orthorhombic calcium metaborate (space group Pbcn) by DD-r2SCANH => difference between the lowest direct and fundamental band gaps (E<sub>dir</sub> − E<sub>g</sub>) in DD-r2SCANH 0.11 eV
tetragonal thorium rhodium silicide (ThRhSi<sub>3</sub>) (space group I4mm), (100) face by r2SCAN => energy barrier for dissociating gaseous H<sub>2</sub> on the surface (r²SCAN) 0.13 eV, r2SCAN H<sub>2</sub>* dissociation barrier 0.32 eV, H<sub>2</sub> dissociation TS energy (r2SCAN) 0.13 eV, adsorption energy of intact H<sub>2</sub> (r²SCAN) -0.19 eV, E<sub>FS</sub>(H<sub>2</sub> dissociation, adjacent fragments, r²SCAN) -0.19 eV
Al2TeSe2 (space group Cmc21) by HSE06 => calculated E<sub>gap</sub> 2.6 eV
triclinic beryllium nickel fluoride (BeNiF<sub>6</sub>) (space group P-1) by r2SCAN+rVV10 => mass density 3.14 g/cm3, decomposition energy (negative if stable) 55 meV atom⁻¹, energy of cohesion 4.04 eV atom⁻¹
rhombohedral magnesium platinum germanide (Mg<sub>2</sub>Pt<sub>3</sub>Ge) (space group R-3m) by r2SCAN => V/N 17 Å³ per atom
hexagonal barium ruthenium silicide (BaRu<sub>3</sub>Si<sub>2</sub>) (space group P6/mmm) by r2SCAN => net magnetic moment μ 0.0 μB per atom
K2Si4O9 (space group C2), (001) surface by r2SCAN+rVV10 => ionization energy 5.2 eV
Si: silicon with 3 Au added and 1 Si removed, in charge state −1, structure f05bed by PBEsol => energy relative to the initial configuration -0.72 eV
rhombohedral Al<sub>2</sub>H<sub>3</sub>F<sub>3</sub> (space group R-3) by r2SCAN => V/N 10 Å³ per atom
tetragonal CaSc<sub>3</sub>CO<sub>3</sub> (space group P4/mmm) by r2SCAN => net magnetic moment μ 0.0 μB per atom
tetragonal titanium osmium silicide (TiOs<sub>2</sub>Si<sub>2</sub>) (space group I4/mmm) by r2SCAN (remark: the magnetic order is undecided) => maximum atomic magnetic moment μ<sub>max</sub> 0.59 μB, volume magnetization μ<sub>0M</sub> 0.11 T, unsigned degree of spin polarisation at E<sub>F</sub> 16 %, E(lowest non-FM order) − E(FM) 1.9 meV per magnetic atom
orthorhombic lanthanum yttrium telluride (LaYTe<sub>3</sub>) (space group Fddd), (100) face by r2SCAN+rVV10 => surface energy γ 0.5 J/m^2
Eu2YO4Br (space group R-3m) by r2SCAN (remark: the magnetic order is undecided) => maximum atomic magnetic moment μ<sub>max</sub> 5.90 μB, volume magnetization μ<sub>0M</sub> 1.02 T, E(lowest non-FM order) − E(FM) 1 meV per magnetic atom
sodium-doped SnO with a dopant concentration of 10^19.1 cm⁻³, grown at 620 °C and anion share 1 by HSE (33% exact exchange) defect energies in mass action => log₁₀ of the hole density in cm⁻³ 18.95, common logarithm of the compensating charge per cubic centimetre 14.49, chemical potential excess over saturation -0.133 eV
tetragonal praseodymium nickel germanide (PrNiGe) (space group I4<sub>1</sub>md) by PBEsol (remark: 4f levels left out) => calculated E<sub>gap</sub> 0.0 eV
LaScCu2 intermetallic (space group P4/mmm), (111) facet by r2SCAN => surface energy γ 1.2 J/m^2